First-principles data

adsorbed SiH₃OC(CH₃)(CHC(CH₃)(O)) on Mo(110) was studied in detailed balance with unit sticking on r2SCAN+rVV10//rev-vdW-DF2 (remark: the same calculation in rev-vdW-DF2 missed its lab check on binding energies; a lower, chelated state may have been missed; some starts fell apart, so it may be short-lived), where its log10 of the desorption rate constant in s⁻¹ at 200 °C equals -32.5, its log10 of the desorption rate constant in s⁻¹ at 300 °C equals -23.3 and its log10 of the desorption rate constant in s⁻¹ at 400 °C equals -16.9.

the gas-phase ion-pair process e⁻ + SiCl₃(SH) → SiCl₃⁺ + SH⁻ + e⁻ was studied in CCSD(T)//ωB97X-D3(BJ) (remark: not checked against measurements), where its thermochemical threshold at 0 K equals 9.40 eV.

Within r2SCAN, interstitial H next to interstitial H in wurtzite BeO (space group P63mc) (in its lowest form at each charge) (remark: not checked against measurements) is found to have a relaxation volume ΔV_rel of the 0 charge state of 6.8 Å³, a formation energy sensitivity to equibiaxial tensile strain in the (001) plane for the defect with charge 0, ∂E_form/∂ε of -154 meV/% and a ∂E_form/∂ε for [100] uniaxial loading with free lateral relaxation, tensile strain positive, charge 0 of -58 meV/%.

Within r2SCAN+rVV10//rev-vdW-DF2, CH₃CH₂CH₂CH₃* → CH₃CH₂CH₂CH₂* + H* on Ni/Si-terminated NiSi(111) (remark: the same calculation in rev-vdW-DF2 missed its lab check) is found to have a forward barrier Ea,fwd, referenced to the adsorbed reactant of 1.21 eV and a TS energy vs. gas-phase reactant of 0.77 eV.

SiH2(NEt2)2 adsorbed on Ru(0001), with a quarter layer of O in hcp hollows (2×2) (adsorbed without dissociation, 0.57/nm²) was studied in r2SCAN+rVV10 (remark: partly dissociated, with a bond stretched by over 18%; at best metastable, as a reacted form is lower in r2SCAN+rVV10; a bond of the surface opens), where its shortest bond length between an Si atom of the adsorbate and an Ru atom of the surface equals 2.31 Å, its shortest bond length between an N atom of the adsorbate and an Ru atom of the surface equals 2.42 Å, its shortest bond length between an H atom of the adsorbate and an Ru atom of the surface equals 1.65 Å, its maximum change in Si–H bond length upon adsorption equals 0.277 Å, its maximum change in Si–N bond length upon adsorption equals 0.090 Å and its maximum change in C–N bond length upon adsorption equals 0.034 Å.

gaseous ZrCpF2⁺ (singlet, cation of: (cyclopentadienyl)difluorozirconium) was studied in ωB97X-D3(BJ), where its shortest distance from the central zirconium atom to a ligand carbon atom equals 2.426 Å, its largest Zr–C separation between centre and ligand equals 2.470 Å, its distance between the central Zr atom and a coordinating F atom equals 1.879 Å, its ∠Cp–Zr–F equals 119 deg and its F–Zr–F interatomic angle equals 116 deg.

Within PBEsol, a single Ni adatom on Ti(0001) (remark: the same calculation in r2SCAN+rVV10 missed its lab check on metal adatoms; the program warned about an electronic state) is found to have an adatom adsorption energy, E_ads = E(slab+atom) − E(slab) − E(atom) of -5.604 eV.

Hf3Nb2Ga3 (space group P63/mcm) (r2SCAN structure) was studied in LAK + Boltzmann transport with a constant relaxation time (remark: the same calculation in r2SCAN missed its lab check on Hall coefficients for a constant mean free path; a component's sign depends on the scattering that is assumed), where its ordinary low-field Hall coefficient RH for B ∥ a at 295 K (negative for electrons) equals -3.34 ×10⁻¹⁰ m³/C, its ordinary part of the weak-field Hall coefficient at 295 K for H//c (RH < 0 if electron-like) equals 3.40 ×10⁻¹⁰ m³/C and its orientationally averaged weak-field ordinary Hall coefficient at 295 K equals -1.09 ×10⁻¹⁰ m³/C.

Within HSE06, a selenium-for-oxygen substitution (Se_O) in IGZO (space group P2/m, no. 10) (ordered cation arrangement, O site bonded to 2 Ga and 2 Zn at 2.03 Å on average, net magnetization 0 μB (q = +2), 1 μB (q = +1)) (remark: one charge is never the lowest (negative U); one vibration describes it poorly; such values missed their lab check) is found to have a HR factor, q = +2, starting at the q = +1 geometry of 50, an effective vibrational quantum ħΩ at charge +2 along the generalized coordinate Q between charge states +2 and +1 of 32 meV and an effective vibrational quantum ħΩ at charge +1 along the generalized coordinate Q between charge states +2 and +1 of 20 meV.

Within r2SCAN-D4//ωB97X-D3(BJ), the gas-phase reaction e + NClBr → NCl + Br⁺ + 2e (remark: not checked against measurements) is found to have a thermochemical threshold at 0 K of 13.33 eV.

Within r2SCAN+rVV10, the TiN(110)/wz-AlN(0001)/TiN(110) stack in short circuit (8 cation layers thick, rock-salt TiN strained to match the film, abrupt interfaces, single domain) (remark: not checked against measurements) is found to have a bulk ⟨Δz⟩ (mean out-of-plane polar cation–anion offset) of 0.59 Å.

the aqueous cleavage of the Ge-H bond of Ge(SiH3)F2-H (a cluster model of SiGe) by water (3 further explicit waters, in pure water, an alternative to the lowest path found, direct path with no adduct) was studied in r2SCAN-D4/SMD//B3LYP-D4 (remark: this method missed its lab check; ωB97M-V's barriers for Ge and SiGe are far above those from measured etch rates), where its ΔG‡(25 °C, largest rise from reactants or any earlier minimum) equals 94.8 kJ/mol.

Within rev-vdW-DF2, Co(iPr-dad)2 adsorbed on Co/Si-terminated CoSi(100) precovered with 20.5 Co per nm² (1.56 nm² cell, iPr-dad: 1,4-diisopropyl-1,4-diazabutadiene) is found to have a shortest adsorbate-surface Co-Co bond length of 2.34 Å, a closest N(ads)–Co(surf) contact of 1.93 Å, a closest C(ads)–Co(surf) contact of 1.97 Å, a closest H(ads)–Co(surf) contact of 1.74 Å, a longest C–C bond in the adsorbed species of 1.54 Å and a longest C-N bond length in the adsorbate of 1.50 Å.

The reaction [C4H11N]* + HfCl4 → [C4H11N]·HfCl4* at a full inhibitor layer of butylamine (bound by BuNH2 → C4H11N*; 1.7 per nm²) on a-Si₃N₄ with 4.3 NH₂/nm² and 4.3 NH/nm² (1.16 nm² supercell) was studied in HSE06-D3(BJ)//r2SCAN+rVV10 (remark: not checked against measurements; its edge-sharing tetrahedra may be unusually reactive; one patch of a glass that a learned potential made; the reference layer relaxed to a lower form; the separated products may be too high; the slab has a lower form), where its E(separated products) − E(separated reactants) equals 0.81 eV.

the gas-phase reaction e + C₂F₂ → C₂F + F⁺ + 2e (parent molecule: difluoroacetylene) was studied in B2GP-PLYP-D3(BJ)//ωB97X-D3(BJ) (remark: this method's mean absolute error is over its lab check's limit), where its thermochemical threshold at 0 K equals 22.76 eV.

Within CCSD(T)//ωB97X-D3(BJ), F atom elimination from RhF₂(NH₂) upon gas-phase electron capture to leave the RhF(NH₂)⁻ anion (remark: not checked against measurements; a ground state's spin is unsure) is found to have a thermochemical threshold at 0 K of 1.38 eV.

a shorted capacitor of polar (Pca21) ZrO2 (001) between C-ended TaC(111) electrodes (8 cation planes thick, rock-salt TaC strained to fit the film, abrupt single-domain model, polarization counted from cubic fluorite, planes counted from the interface that the polarization points away from) was studied in r2SCAN+rVV10 (remark: not checked against measurements; an electrode reconstructed), where its N(EF) in cation plane 7 equals 0.0023 per eV per cation and its N(EF) in cation plane 8 equals 0.038 per eV per cation.

Within PBE0-D3(BJ), the gas-phase reaction Ga(OMe)3 + H2O → Ga(OH)(OMe)2 + MeOH (remark: not checked against measurements; the saddle lies below the separated products; the reactants first form a complex; the barrier from the reactants' complex may be much higher) is found to have an enthalpy of activation, ΔH‡, at T = 298 K for a single step, with separated reactants as the zero of enthalpy of -41.3 kJ/mol and an Eyring activation entropy of one step at 298 K and 1 bar, with separated reactants as reference of -154 J/(mol K).

The band of the bend of CH bonded to two C and Hf (mixed with the rock of CH3 bonded to N; the 2nd highest in wavenumber of 5 such; 2 modes per cell) at the reacting site before the step O-Hf(C5H5)(NMe2)2* → O-HfH(C5H5)(NMe2)* + MeN=CH2 (earlier: HfCp(NMe2)3 binds at O-H and loses NMe2 as HNMe2) on hydroxylated α-cristobalite SiO₂(101) (single silanols, 4.9 OH/nm²) (cell area 1.6 nm²) was studied in r2SCAN+rVV10, where its fraction of the band's vibrational character from the assigned motion equals 54 %.

Gd-doped wurtzite GaN with Gd on 33.3% of cation sites ((0001) thin film under -3% biaxial strain, one quasirandom Ga₃₂Gd₁₆N₄₈ supercell) was studied in r2SCAN+rVV10, where its density equals 7.196 g/cc, its effective polar phonon frequency normal to the c axis equals 468 1/cm and its effective polar phonon frequency for E ∥ c equals 441 1/cm.

Within PBE0-D3(BJ)/SMD//B3LYP-D4 with no outer waters and a literature proton hydration energy, the loss of H⁺ and H₂O from the neutral complex [TiCl(OH)₃(H₂O)₂] to form [TiCl(OH)₄]⁻ in water (remark: the same calculation in ωB97M-V/SMD missed its lab check; the method's mean absolute error on like measurements is 4.1 log units) is found to have an acidity constant pK_a at 25 °C of 3.6.

An O atom (neighbours In at 2.06 Å (which has 5 O), In at 2.20 Å (6 O), In at 2.27 Å (6 O); 3.36 Å from the defect) at an O vacancy (charge +1; the missing O was bonded to 4 In; nearest metals In at 2.1 Å, In at 2.1 Å, In at 2.4 Å, In at 2.4 Å and Ga at 3.8 Å) in amorphous indium-gallium oxide (2:1 In:Ga) was studied in LAK on r2SCAN geometries (remark: not checked against measurements; a learned potential made the glass; it may ionize in a larger cell), where its ¹⁷O isotropic hfcc equals -38.0 MHz, its oxygen-17 principal hyperfine parameter A of smallest magnitude equals -27.8 MHz, its intermediate-magnitude principal value of the ¹⁷O hyperfine tensor equals -28.0 MHz and its largest-magnitude principal value of the ¹⁷O hyperfine tensor equals -58.2 MHz.

Within B2GP-PLYP-D3(BJ)//ωB97X-D3(BJ), the gas-phase dissociative ionization e⁻ + GaCl2(NHtBu) → GaCl2 + NHtBu⁺ (rearranged) + 2 e⁻ (remark: not checked against measurements) is found to have a thermochemical threshold at 0 K of 8.46 eV.

the adsorbate reaction H₂* + I* ⟶ HI* + H* on the (111) surface of copper was studied in harmonic transition-state theory on RPBE//rev-vdW-DF2 (remark: probably too high; only an estimate, as no saddle converged), where its log10(kf/s⁻¹) at 200 °C, per site at unit coverages equals -2.7, its log10(kf/s⁻¹) at 300 °C, per site at unit coverages equals -0.5, its log10(kf/s⁻¹) at 400 °C, per site at unit coverages equals 1.1 and its log₁₀(k_−1/s⁻¹), reverse step, per site with θ = 1 for each reacting adsorbate, T = 300 °C equals 12.8.

Within rev-vdW-DF2, CH2CHC adsorbed on Si-terminated Mo3Si(110) (remark: this method missed its lab check) is found to have a formation energy with CH₄(g) and H₂(g) as reference states of 2.96 eV.

Within PBE0-D3(BJ)//ωB97X-D3(BJ), the gas-phase dissociative ionization e⁻ + AlCl(NMe2)2 → AlCl(NMe2) + NMe2⁺ + 2 e⁻ (remark: not checked against measurements; a ground state's spin is unsure; the ion is taken intact, though it has a lower isomer) is found to have a thermochemical threshold at 0 K of 12.35 eV.

perovskite SrHfO₃ with 2 Y substituting for Sr and 1 Sr vacancy per 8 formula units (most stable configuration found, stress-free, Pm symmetry) was studied in PBEsol (remark: not checked against measurements), where its frequency of the lowest optical mode at Γ in the 39-atom cell without LO-TO splitting equals 63 1/cm and its highest long-wavelength optical phonon frequency (39-atom cell, no longitudinal-transverse splitting) equals 808 1/cm.

Within HSE06 ΔSCF on r2SCAN geometries, a fluorine–silicon defect pair (Fᵢ–Si_Ge) in alpha-germanium (at the measured lattice, charge +1, atom: F with 1 Si at 1.69 Å and 1 Ge at 1.99 Å, part of the defect) (remark: such values missed their lab check, which had only other elements; one k-point can split like atoms by about 0.3 eV) is found to have a F 1s core-level binding energy shift relative to interstitial F in charge state -1 of 4.97 eV.

Within r2SCAN, interstitial I in TiN (space group Fm-3m) (I takes a site of N and pushes that atom out, under 1 bar each of HI and H2, if no compound forms) (remark: not checked against measurements; the small cell strains the interstitial, raising its energy) is found to have a log₁₀ ceq (dissolved I atoms per host atom, T = 100 °C) of -209.4, a log₁₀ ceq (dissolved I atoms per host atom, T = 400 °C) of -118.4 and a log₁₀ ceq (dissolved I atoms per host atom, T = 800 °C) of -76.1.

Within ωB97X-D3(BJ), the product complex of the gas-phase ligand exchange ReF6 + Al(CH3)3 → Re(CH3)F5 + Al(CH3)2F (doublet) is found to have a r_Re–F (bond cleaved in the reaction) of 2.12 Å, a Mayer bond order of the Re–F bond broken in the reaction of 0.41, a r_Al–C (bond cleaved in the reaction) of 4.20 Å, a Mayer bond order of the Al–C bond broken in the reaction of 0.00, a Re-C internuclear distance for the bond formed in going from reactants to products of 2.11 Å and a MBO of the Re–C bond that forms in the reaction of 1.03.

An interstitial boron atom (Bᵢ) in 4H-silicon carbide (total magnetization (μB): 0 for q = +3, 1 for q = +2, metastable minimum for q = +3) was studied in r2SCAN, where its generalized coordinate change ΔQ, charge states +3/+2 equals 0.84 amu^½ Å and its ΔR_max between charge states +3 and +2 equals 0.15 Å.

Within HSE06 on r2SCAN geometries, a Zn atom (bonded to 4 O at 1.92 to 2.00 Å) in amorphous oxide with a metal composition of In:Ga:Zn = 3:1:2 (melt-quench model no. 2, without defects) (remark: such values missed their lab check; a learned potential made the glass) is found to have a QCC C_Q for Zn-67 of 10.2 MHz.